When C13H14N2O4S2 [P21] is calculated with r2SCAN+rVV10 shifted to the HSE06 gap, the refractive index at 589 nm (along b) is 1.75, the refractive index at 589 nm (at 21° from c) is 1.80 and the refractive index at 589 nm (at 20° from a) is 1.86.
We ran r2SCAN+rVV10 shifted to the HSE06 gap on Ba2PmPaAs4 [P2/m] and found that its refractive index at 589 nm (at 29° from a) is 3.39, its refractive index at 589 nm (at 47° from c) is 3.26 and its refractive index at 589 nm (along b) is 3.53.
When F5O7V6 [P1] is calculated with r2SCAN+U shifted to the HSE06 gap, the refractive index at 589 nm (at 31° from a) is 2.29, the refractive index at 589 nm (nearly perpendicular to the ac plane) is 2.50 and the refractive index at 589 nm (at 33° from c) is 3.58.
We ran r2SCAN+U shifted to the HSE06 gap on Fe2PaWO8 [I-4m2] and found that its refractive index at 589 nm (across c) is 2.43 and its refractive index at 589 nm (along c) is 2.48.
When KNa2RhH6 [P-3m1] is calculated with r2SCAN shifted to the HSE06 gap, the refractive index at 589 nm (across c) is 1.74 and the refractive index at 589 nm (along c) is 1.75.
When dicobalt chloride trihydroxide (Co2(OH)3Cl) [C2/m] is calculated with r2SCAN+U shifted to the HSE06 gap, the refractive index at 589 nm (at 48° from c) is 1.75, the refractive index at 589 nm (along b) is 1.75 and the refractive index at 589 nm (at 20° from a) is 1.77.
When Na2CuSi4O10 [P-1] is calculated with r2SCAN shifted to the HSE06 gap, the refractive index at 589 nm (at 33° from b) is 1.53, the refractive index at 589 nm (at 14° from a) is 1.56 and the refractive index at 589 nm (at 28° from c) is 1.57.
We ran r2SCAN+rVV10 shifted to the HSE06 gap on TlH2Br3 [C2/c] and found that its refractive index at 589 nm (perpendicular to the ab plane) is 1.91, its refractive index at 589 nm (along a) is 2.15 and its refractive index at 589 nm (along b) is 2.21.
We ran r2SCAN+rVV10 shifted to the HSE06 gap on Ag2BaGeS2Se2 [C2] and found that its refractive index at 589 nm (along b) is 2.61, its refractive index at 589 nm (at 15° from a) is 2.78 and its refractive index at 589 nm (at 28° from c) is 2.83.
We ran r2SCAN shifted to the HSE06 gap on KS2Sc [R-3m] and found that its refractive index at 589 nm (across c) is 2.42 and its refractive index at 589 nm (along c) is 2.23.
When CaGe2Sr3 [Ibam] is calculated with r2SCAN shifted to the HSE06 gap, the refractive index at 589 nm (along a) is 4.08, the refractive index at 589 nm (along b) is 4.50 and the refractive index at 589 nm (along c) is 3.55.
When Ag2Al2SeS3 [C2] is calculated with r2SCAN shifted to the HSE06 gap, the refractive index at 589 nm (at 16° from a) is 2.37, the refractive index at 589 nm (along b) is 2.43 and the refractive index at 589 nm (at 12° from c) is 2.45.